Calculated properties

α-Al2O3 [R-3c], Zn on Al's site next to interstitial Cu, charge +1, spin 1/2, about C1 symmetry | r2SCAN on HSE06 geometries | sum of Al atomic spin populations: 0.00 electrons | sum of Cu atomic spin populations: 0.63 electrons | sum of O atomic spin populations: 0.38 electrons | sum of Zn atomic spin populations: 0.00 electrons
wurtzite aluminium nitride, nitrogen interstitial neighboring germanium substituting for aluminum, spin-1/2 center with charge -1, near-Cs symmetry | r2SCAN on HSE06 geometries (remark: this charge is never the stable one) | sum of Al atomic spin populations: 0.16 electrons | sum of Ge atomic spin populations: 0.31 electrons | sum of N atomic spin populations: 0.53 electrons